Q: What does LDA give for trigonal Ni1 Ru2 (P$\bar{3}$m1)?
A: The density of states N(E) averaged over approximately E$_F$ ± 0.4 eV is 1.292 states/eV per atom.

Q: What does PET-OMat-S (machine-learned potential) give for CuRuRhNiAl4 (Pm) (2 + 2 superlattice)?
A: The Hill-averaged shear modulus G$_H$ is 73.39 GPa, the aggregate Young's modulus Y (VRH) is 191.3 GPa, the polycrystalline Poisson's ratio ν (Hill average) is 0.303, the polycrystalline longitudinal sound velocity is 6.152 km/s, the aggregate shear-wave velocity V$_S$ is 3.270 km/s and the Debye temperature (elastic) is 461.1 K.

Q: What does r2SCAN give for rhombohedral Co1 Ge4 Ni1 (R$\bar{3}$m)?
A: The density of states N(E) averaged over approximately E$_F$ ± 0.4 eV is 0.309 states/eV per atom.

Task: estimate the rVV10 result for MnP-type PdGe (remark: doubtful: it includes the strain energy of another functional's geometry).
Answer: formation energy per atom -0.38 eV atom⁻¹

Task: estimate the MACE-MPA-0 (machine-learned potential) result for hexagonal C2 Hf1 Ti1 (P$\bar{6}$m2) (remark: doubtful: it relaxed to a cell whose proportions differ from the given one's by over 8%).
Answer: B$_0$ 230 GPa

Task: estimate the PBEsol+D3(BJ) result for zinc-blende AlP (F-43m).
Answer: directionally averaged hole effective mass (harmonic mean) 0.350 m_0

Q: What does PBE+D3(BJ) give for a 2D sheet of Sb1 Sc1 Te3 (bilayer, parallel stacking, Te over Sb) (remark: doubtful)?
A: The ionization energy is 3.45 eV.

Task: estimate the PBEsol result for monoclinic Pd1 Pt1 Te4 (P2/m).
Answer: cell volume per atom 24.1 A^3/atom

Task: estimate the PBEsol result for monoclinic Pd1 Pt1 Si4 Zr2 (Pm) (SL with (m, n) = (1, 1)).
Answer: formation energy per atom -0.77 eV atom⁻¹

Q: What does LDA give for W2S3Se (P3m1)?
A: The electron band mass is 0.48 m_0.

Q: What does HSE06 give for a 2D sheet of I1 Lu1 P1 Tl1 (bilayer, 180° twist, Tl on top of I) (remark: doubtful: the run may have ended in a false, metastable or unconverged electronic or spin state)?
A: The theoretical energy gap is 2.55 eV.

Q: What does PBEsol+D3(BJ) give for a sheet of BiSbTe3 (remark: doubtful: it includes the strain energy of another functional's geometry)?
A: The formation energy per atom is -0.01 eV atom⁻¹.

Q: What does PBEsol give for orthorhombic Cd2 S1 Se2 Sn2 Te1 (Pmm2) (SL with (m, n) = (2, 2))?
A: The formation energy per atom is -0.39 eV atom⁻¹.

Q: What does PET-MAD-S 1.6 (machine-learned potential) give for monoclinic Cd4 S2 Se1 Te1 (Pm) (SL with (m, n) = (2, 2))?
A: The formation energy per atom is -0.72 eV atom⁻¹.

Task: estimate the r2SCAN result for RuPd (R-3m) (1 + 1 superlattice).
Answer: ρλ product along [001] 4.530 10⁻¹⁶ Ω m²

Task: estimate the SevenNet-l3i5 (machine-learned potential) result for Sn2Si3Ge3 (P21) (2 + 2 superlattice).
Answer: cell volume per atom 25.2 A^3/atom

Task: estimate the PBEsol result for trigonal Al2 Ga1 P3 (P3m1).
Answer: directionally averaged hole effective mass (harmonic mean) 0.285 m_0

Q: What does rev-vdW-DF2 give for a 2D sheet of Bi2 Ge1 Te4 (bilayer, one layer rotated by 180°, Te directly above Te) (remark: doubtful)?
A: The WF is 4.44 eV.

Task: estimate the LDA result for tetragonal Br1 Cl1 Li6 O2 (P4/mmm) (SL with (m, n) = (1, 1)).
Answer: Hill-averaged shear modulus G$_H$ 45.23 GPa, aggregate Young's modulus Y (VRH) 108.0 GPa, polycrystalline Poisson's ratio ν (Hill average) 0.194, polycrystalline longitudinal sound velocity 6.589 km/s, aggregate shear-wave velocity V$_S$ 4.060 km/s and Debye temperature (elastic) 591.9 K

Task: estimate the MACE-MPA-0 (machine-learned potential) result for HfTiZr2N4 (Pmm2) (1 + 1 superlattice).
Answer: cell volume per atom 11.4 A^3/atom

Q: What does PBE+D3(BJ) give for a 2D sheet of Ga1 Se1 (two monolayers stacked with a 180° twist, selenium over hollow sites)?
A: The electron affinity (EA) is 3.98 eV.

Task: estimate the PET-OMat-S (machine-learned potential) result for half-Heusler LaPtBi.
Answer: formation energy per atom -1.02 eV atom⁻¹

Task: estimate the PBE result for Ba2Cd2BiAsF2 (P4mm) (1 + 1 superlattice).
Answer: directionally averaged hole effective mass (harmonic mean) 0.249 m_0, Hill-averaged shear modulus G$_H$ 19.90 GPa, aggregate Young's modulus Y (VRH) 50.99 GPa, max. Γ phonon freq. (computed cell) 219.3 cm^-1, polycrystalline Poisson's ratio ν (Hill average) 0.281 and polycrystalline longitudinal sound velocity 3.147 km/s

Q: What does SCAN give for a 2D sheet of Hf1 Te2 (bilayer, 180° twist, Te on top of Hf)?
A: The theoretical energy gap is 0.00 eV.

Task: estimate the PET-OMat-S (machine-learned potential) result for cubic Ga1 Li2 Sb1 (Fm$\bar{3}$m).
Answer: cell volume per atom 19.3 A^3/atom

Task: estimate the Stillinger-Weber (force field) result for trigonal Cd1 Hg4 S2 Te4 Zn1 (P3m1) (SL with (m, n) = (1, 1)).
Answer: cell volume per atom 29.3 A^3/atom

Task: estimate the LDA result for NbWMo (Fmm2).
Answer: formation energy per atom -0.07 eV atom⁻¹

Q: What does PBEsol give for hexagonal Co1 Ir1 (P$\bar{6}$m2) (SL with (m, n) = (3, 3))?
A: The net magnetization is 0.82 μB/atom.

Task: estimate the vdW-DF-cx result for monoclinic Hf1 N2 Ti2 Zr1 (Pm) (SL with (m, n) = (1, 1)).
Answer: formation energy per atom -1.55 eV atom⁻¹

Q: What does PET-OMat-S (machine-learned potential) give for CoPtPdNi (Pmmm)?
A: The cell volume per atom is 13.3 A^3/atom.

Q: What does r²SCAN+rVV10 give for trigonal Fe1 Li4 O4 Zn1 (P$\bar{3}$m1) (SL with (m, n) = (1, 1))?
A: The density of states N(E) averaged over approximately E$_F$ ± 0.4 eV is 0.151 states/eV per atom, the spin polarization near the Fermi level is -100 % and the largest on-site spin moment is 3.624 Bohr magnetons.

Q: What does LDA give for a sheet of MoS2 (two layers, parallel, S over S)?
A: The electron affinity (EA) is 4.37 eV.